Calculated properties

r2SCAN+rVV10 run on Sr5Nb2O10 [Pc] finished: density = 5.25 g/cm³, energy above competing phases = 27 meV/atom, cohesive energy = 6.23 eV/atom
HSEsol run on Ga15PbSnSb15 [Cm] finished: density = 5.81 g/cm³, energy above competing phases = 36 meV/atom
r2SCAN run on rhombohedral ordered In1.5Al0.5S3 [R3] finished: density = 4.47 g/cm³, cohesive energy = 3.70 eV/atom
r2SCAN+rVV10 run on Hf6Ga3Ge6SiTe2 [Imm2] finished: density = 9.94 g/cm³, energy above competing phases = 30 meV/atom, cohesive energy = 5.24 eV/atom, states at Fermi level = 0.29 per eV per atom